* a-InGaZnO (In:Ga:Zn = 5:1:6), O atom (bonded to 2 In and 2 Zn; 3.83 Å from the defect) at interstitial H (charge +1; as a hydroxyl; nearest metals Ga at 2.4 Å, In at 2.6 Å, Zn at 2.9 Å, In at 3.1 Å and In at 3.2 Å): LAK on r2SCAN geometries (remark: such values missed their lab check; a learned potential made the glass) ¹⁷O quadrupolar coupling constant C_Q 2.58 MHz
* the reaction Rh(cod)(Cp)* → Rh(cod)* + (Cp)* on Rh(111) precovered with 5.7 NH per nm², 1.57 nm² cell, cod: 1,5-cyclooctadiene: rev-vdW-DF2 (remark: this method missed its lab check on clean surfaces' barriers; the barrier may be too high, as the path starts above the reactants' lowest state; a lower path may have been missed) barrier height from the adsorbed reactant to the transition state 2.41 eV, saddle-point energy with respect to the gaseous reactant 1.36 eV